First-principles data

Q: What does r2SCAN+U give for SrCr₃B₄O₁₂ (#155)?
A: The mean Bader atomic volume of strontium is 15.3 Å3, the mean Bader atomic volume of chromium is 7.5 Å3, the mean Bader atomic volume of boron is 1.5 Å3 and the mean Bader atomic volume of oxygen is 12.8 Å3.

Task: estimate the DFT-r2SCAN result for Ru₂EuSi₂ (#139).
Answer: imaginary part of the interband dielectric function at 3 eV 10 and imaginary part of the interband dielectric function at 5 eV 9.0

Q: What does DFT-r2SCAN give for Sr2TaO4 (I4/mmm)?
A: The volume per atom is 14.6 Å^3/atom.

Q: What does DFT-r2SCAN give for CuPt₂Mg₄ (#166)?
A: The σ_abs/V for a small spherical nanoparticle in water at λ = 400–700 nm is 22 μm²/μm³ and the σ_abs/V for a small spherical nanoparticle in water at λ = 700–1350 nm is 3.2 μm²/μm³.

Task: estimate the DFT-r2SCAN result for CrFeCoO₄ (#91).
Answer: site-averaged Co spin moment (incl. induced contributions) 2.81 μB, site-averaged Fe spin moment (incl. induced contributions) 4.8 μB and site-averaged Cr spin moment (incl. induced contributions) 2.9 μB

Q: What does DFT-r2SCAN give for Ir₄CoLa₂P₃ (#115)?
A: The elastic constant C11 is 283 GPa, the elastic constant C12 is 137 GPa, the elastic constant C13 is 135 GPa, the elastic constant C33 is 305 GPa, the elastic constant C44 is 97.7 GPa and the elastic constant C66 is 90.6 GPa.

Q: What does r2SCAN+rVV10 give for RuKH₂Br₈ (#12)?
A: The NN H–Br separation is 1.46 Å, the NN Ru–Br separation is 2.46 Å and the NN K–Br separation is 3.27 Å.

Task: estimate the DFT-r2SCAN result for Al₃V₁₂Sb (#47).
Answer: formation energy -0.19 eV atom⁻¹

Task: estimate the DFT-r2SCAN result for ZnAu₂Hf (#123).
Answer: number of electrons in occupied 5d states per Hf atom 3.2, barycentre of the filled part of the Hf 5d band referenced to the Fermi energy -2.79 eV, number of electrons in occupied 5d states per Au atom 9.6, barycentre of the filled part of the Au 5d band referenced to the Fermi energy -5.31 eV, number of electrons in occupied 3d states per Zn atom 10 and barycentre of the filled part of the Zn 3d band referenced to the Fermi energy -7.84 eV

Q: What does DFT-r2SCAN give for Ca₃Li₂N₆ (#51)?
A: The daylight transmission at 10 nm thickness is 69 %, the hyperbolic bandwidth is 0.68 eV and the mean interband ε″ (800–2500 nm) is 17.

Task: estimate the DFT-r2SCAN result for GaZn₄Pd₃La₂ (#115).
Answer: magnitude of e²qQ/h at the Ga site 23.7 MHz and highest pure quadrupole resonance frequency of gallium 11.8 MHz

Q: What does DFT-r2SCAN give for Y4TiCo5 (P4/mmm)?
A: The formation energy is -0.10 eV atom⁻¹.

Task: estimate the DFT-r2SCAN result for AlSr₃Si₃ (#12).
Answer: real part of the dielectric constant at a wavelength of 633 nm 11 and imaginary permittivity ε″ at 633 nm 14

Task: estimate the DFT-r2SCAN result for ZnY₃N (#62).
Answer: ρ_calc 5.41 g/cc

Q: What does DFT-r2SCAN give for Zn₃PtLa₂ (#25)?
A: The elastic constant C44 is 18.2 GPa, the elastic constant C55 is 14.5 GPa and the elastic constant C66 is 16.1 GPa.

Task: estimate the r2SCAN+U result for UOCl2 (Pbam).
Answer: DOS effective mass md* of the conduction band 12 m₀, NC (300 K) 1.1e+21 cm^-3, CB1–CB2 separation within the CBM spin channel 0.00 eV, separation between the spin-up and spin-down conduction band minima 1.03 eV, effective mass of a hole (m*h) 46 m₀ and m*_DOS,h 14 m₀

Q: What does DFT-r2SCAN give for BiLa₂NF (#119)?
A: The ħω_p is 3.92 eV, the rms Fermi velocity ⟨v_F²⟩^(1/2) is 9.16 ×10⁵ m/s, the interconnect figure of merit ρλ is 29.4 ×10⁻¹⁶ Ω m², the minimum unscreened plasma frequency is 0.21 eV, the largest intraband plasma frequency is 4.79 eV and the ρ0λ along the best axis is 19.6 ×10⁻¹⁶ Ω m².

Task: estimate the DFT-r2SCAN result for LuIrH3 (Cmcm).
Answer: NN Ir–H separation 1.66 Å and NN Lu–H separation 2.31 Å

Q: What does DFT-r2SCAN give for Y4CTe2Se (P2/m) (remark: metallic, and in good metals electrons carry most of the heat)?
A: The K/G is 1.53, the vl is 4.95 km/s, the transverse sound velocity is 2.93 km/s, the average elastic wave velocity vm is 3.24 km/s, the θ_Debye is 332 K and the minimum phonon thermal conductivity is 0.71 W/mK.

Q: What does DFT-r2SCAN give for Ga₉Mn₂Ca (#191)?
A: The formation energy is -0.17 eV atom⁻¹.

Task: estimate the DFT-r2SCAN result for Pa₂BaN₄ (#227).
Answer: effective mass of electrons 1.50 m₀

Q: What does r2SCAN+rVV10 give for SnCuTlTe₃ (#11)?
A: The mean Bader atomic volume of thallium is 30.7 Å3, the mean Bader atomic volume of copper is 14.5 Å3, the mean Bader atomic volume of tin is 21.2 Å3 and the mean Bader atomic volume of tellurium is 37.9 Å3.

Task: estimate the DFT-r2SCAN result for CrHfN (P4/nmm).
Answer: Cr spin moment magnitude (with SOC) 1.88 μB

Q: What does DFT-r2SCAN give for CuZr₄Si₄ (#12)?
A: The real part of the dielectric constant at a wavelength of 633 nm is 4.2 and the imaginary permittivity ε″ at 633 nm is 20.